{"formula": "amorphous Al2O3 surface bearing 7.2 OH groups per nm²", "case": "isopropoxodimethylaluminium adsorbed on a full inhibitor layer of aniline (bound by aniline + OH* → C6H6N* + H2O; 4.5 per nm²), less one molecule per cell,, 1.11 nm² cell, gas at 10 Pa", "xc": "transition-state theory on r2SCAN+rVV10", "remark": "not checked against measurements; one patch of a glass that a learned potential made; the slab has a lower form; with estimated vibrations", "log10 of the equilibrium fractional coverage by the intact molecule, ignoring reactions (250 °C)": -9.4}
{"formula": "amorphous SiO2 with 4.1 OH per nm²", "case": "MoOCl4 adsorbed on a full inhibitor layer of acetic acid (bound by AcOH + OH* → C2H3O2* + H2O; 3.4 per nm²), less one molecule per cell,, 1.45 nm² cell, gas at 10 Pa", "xc": "transition-state theory on rev-vdW-DF2//r2SCAN+rVV10", "remark": "not checked against measurements; one patch of a glass that a learned potential made; the slab has a lower form; with estimated vibrations", "log10 of the equilibrium fractional coverage by the intact molecule, ignoring reactions (400 °C)": -7.4}
{"formula": "bare ruthenium(0001)", "case": "HfCl4 adsorbed on a full inhibitor layer of diethyl disulfide (bound by Et2S2 → 2 C2H5S*; 2.5 per nm²), 1.57 nm² cell, gas at 10 Pa", "xc": "transition-state theory on r2SCAN+rVV10", "remark": "not checked against measurements; it binds more strongly between the inhibitors; rates may be too high at low temperature; the inhibitors move aside, over an unknown barrier; with estimated vibrations", "log10 of the equilibrium fractional coverage by the intact molecule, ignoring reactions (250 °C)": -6.1}
{"formula": "clean (100)-oriented TiN surface", "case": "bis(ethylbenzene)molybdenum adsorbed on a full inhibitor layer of ethanol (bound by EtOH → C2H5O* + ½ H2; 6.7 per nm²), less one molecule per cell,, 1.78 nm² cell, gas at 10 Pa", "xc": "transition-state theory on optB88-vdW//r2SCAN+rVV10", "remark": "not checked against measurements; with estimated vibrations", "log10 of the equilibrium fractional coverage by the intact molecule, ignoring reactions (250 °C)": -5.0}
{"formula": "amorphous Si3N4 with 4.3×10¹⁴ cm⁻² NH2 and 4.3×10¹⁴ cm⁻² NH", "case": "H2 adsorbed on a full inhibitor layer of 1,2,4-triazole (bound by triazole + NH2* → C2H2N3* + NH3; 3.4 per nm²), 1.16 nm² cell, gas at 10 Pa", "xc": "transition-state theory on rev-vdW-DF2//r2SCAN+rVV10", "remark": "r2SCAN+rVV10 missed its lab check on layers' densities and losses; one patch of a glass that a learned potential made; the slab has a lower form", "log10 of the equilibrium fractional coverage by the intact molecule, ignoring reactions (250 °C)": -8.3}
{"formula": "amorphous HfO2 surface bearing 6.7 OH groups per nm²", "case": "tetrakis(dimethylamido)hafnium adsorbed on a full inhibitor layer of iodoethane (bound by EtI → C2H5* + I*; 1.7 per nm²), 1.19 nm² cell, gas at 10 Pa", "xc": "transition-state theory on optB88-vdW//r2SCAN+rVV10", "remark": "not checked against measurements; crowded by its periodic images; one patch of a glass that a learned potential made; with estimated vibrations", "log10 of the equilibrium fractional coverage by the intact molecule, ignoring reactions (250 °C)": -13.2}
{"formula": "bare molybdenum(110)", "case": "HfI4 adsorbed, 1.12 nm² cell, gas at 10 Pa", "xc": "transition-state theory on r2SCAN+rVV10", "log10 of the equilibrium fractional coverage by the intact molecule, ignoring reactions (250 °C)": 0.0}
{"formula": "bare Cu(111)", "case": "(cyclopentadienyl)tris(dimethylamido)hafnium adsorbed on a full inhibitor layer of butylamine (bound by BuNH2 → C4H10N* + ½ H2; 6.1 per nm²), less one molecule per cell,, 1.48 nm² cell, gas at 10 Pa", "xc": "transition-state theory on optB88-vdW//r2SCAN+rVV10", "remark": "not checked against measurements; with estimated vibrations", "log10 of the equilibrium fractional coverage by the intact molecule, ignoring reactions (250 °C)": -8.6}
{"formula": "dimerized Si(100)-(2×1) slab bearing one OH per dimer along one side of the row and one H per dimer along the other", "case": "bis(ethylcyclopentadienyl)ruthenium adsorbed on a full inhibitor layer of (dimethylamino)trimethylsilane (bound by SiMe3(NMe2) + H* → SiC3H9* + C2H7N; 3.4 per nm²), 1.18 nm² cell, gas at 10 Pa", "xc": "transition-state theory on optB88-vdW//r2SCAN+rVV10", "remark": "not checked against measurements; crowded by its periodic images; with estimated vibrations", "log10 of the equilibrium fractional coverage by the intact molecule, ignoring reactions (250 °C)": -6.7}
{"formula": "bare Pt(111)", "case": "tetrakis(dimethylamido)hafnium adsorbed on a full inhibitor layer of aniline (bound by aniline → aniline*; 1.8 per nm²), 1.67 nm² cell, gas at 10 Pa", "xc": "transition-state theory on rev-vdW-DF2//r2SCAN+rVV10", "remark": "not checked against measurements; with estimated vibrations", "log10 of the equilibrium fractional coverage by the intact molecule, ignoring reactions (250 °C)": -9.1}
{"formula": "bare tungsten(110)", "case": "tetrakis(tert-butoxo)hafnium adsorbed on a full inhibitor layer of 3-hexyne (bound by hexyne → C6H9* + ½ H2; 3.4 per nm²), 1.48 nm² cell, gas at 10 Pa", "xc": "transition-state theory on optB88-vdW//r2SCAN+rVV10", "remark": "not checked against measurements; with estimated vibrations", "log10 of the equilibrium fractional coverage by the intact molecule, ignoring reactions (250 °C)": -7.0}
{"formula": "m-ZrO2(-111) hydroxylated with 4.5 bridging OH nm⁻²", "case": "H2 adsorbed on a full inhibitor layer of butanal (bound by butanal + H* → C4H9O*; 3.0 per nm²), 1.33 nm² cell, gas at 10 Pa", "xc": "transition-state theory on rev-vdW-DF2//r2SCAN+rVV10", "remark": "r2SCAN+rVV10 missed its lab check on layers' densities and losses; the reference surface relaxed to a lower form", "log10 of the equilibrium fractional coverage by the intact molecule, ignoring reactions (250 °C)": -8.2}
{"formula": "a-MoO3 with 4.1 OH/nm² (Mo native oxide model)", "case": "MoO2Cl2 adsorbed on a full inhibitor layer of (dimethylamino)trimethylsilane (bound by SiMe3(NMe2) + H* → SiC3H9* + C2H7N; 2.7 per nm²), less one molecule per cell,, 1.46 nm² cell, gas at 10 Pa", "xc": "transition-state theory on HSE06-D3(BJ)//r2SCAN+rVV10", "remark": "not checked against measurements; one patch of a glass that a learned potential made; with estimated vibrations", "log10 of the equilibrium fractional coverage by the intact molecule, ignoring reactions (400 °C)": -6.7}
{"formula": "a-Si2N2O with NH2, OH and NH surface densities of 1.7, 3.4 and 3.4 nm⁻²", "case": "AsH3 adsorbed, 1.18 nm² cell, gas at 10 Pa", "xc": "transition-state theory on HSE06-D3(BJ)//r2SCAN+rVV10", "remark": "not checked against measurements; one patch of a glass that a learned potential made; the slab has a lower form", "log10 of the equilibrium fractional coverage by the intact molecule, ignoring reactions (250 °C)": -7.6}
{"formula": "Cu2O(100) with 5.6 bridging OH per nm² (a model of copper's native oxide)", "case": "3-hexyne adsorbed, 1.43 nm² cell, gas at 10 Pa", "xc": "transition-state theory on HSE06-D3(BJ)//r2SCAN+rVV10", "remark": "not checked against measurements", "log10 of the equilibrium fractional coverage by the intact molecule, ignoring reactions (250 °C)": -5.3}
{"formula": "bare Co(0001)", "case": "tricarbonyl(trimethylenemethane)ruthenium adsorbed on a full inhibitor layer of acetic acid (bound by AcOH → C2H3O2* + ½ H2; 6.8 per nm²), less one molecule per cell,, 1.47 nm² cell, gas at 10 Pa", "xc": "transition-state theory on rev-vdW-DF2//r2SCAN+rVV10", "remark": "not checked against measurements; with estimated vibrations", "log10 of the equilibrium fractional coverage by the intact molecule, ignoring reactions (250 °C)": -8.7}
{"formula": "wz-CoO(0001) with 5.7 bridging OH nm⁻², as a model of the native oxide on cobalt", "case": "bis(cyclopentadienyl)ruthenium adsorbed, 1.40 nm² cell, gas at 10 Pa", "xc": "transition-state theory on optB88-vdW//r2SCAN+rVV10", "remark": "not checked against measurements; this method nearly closes the oxide's gap", "log10 of the equilibrium fractional coverage by the intact molecule, ignoring reactions (250 °C)": -5.7}
{"formula": "amorphous Ta2O5 surface bearing 4.7 OH groups per nm²", "case": "MoO2Cl2 adsorbed on a full inhibitor layer of (dimethylamino)trimethylsilane (bound by SiMe3(NMe2) + H* → SiC3H9* + C2H7N; 3.9 per nm²), less one molecule per cell,, 1.27 nm² cell, gas at 10 Pa", "xc": "transition-state theory on HSE06-D3(BJ)//r2SCAN+rVV10", "remark": "not checked against measurements; one patch of a glass that a learned potential made; the slab has a lower form; with estimated vibrations", "log10 of the equilibrium fractional coverage by the intact molecule, ignoring reactions (400 °C)": -6.7}
{"formula": "amorphous TiO2 surface bearing 4.1 OH groups per nm²", "case": "bis(ethylcyclopentadienyl)ruthenium adsorbed on a full inhibitor layer of ethanol (bound by EtOH + OH* → C2H5O* + H2O; 4.1 per nm²), 1.46 nm² cell, gas at 10 Pa", "xc": "transition-state theory on rev-vdW-DF2//r2SCAN+rVV10", "remark": "not checked against measurements; one patch of a glass that a learned potential made; with estimated vibrations", "log10 of the equilibrium fractional coverage by the intact molecule, ignoring reactions (250 °C)": -8.8}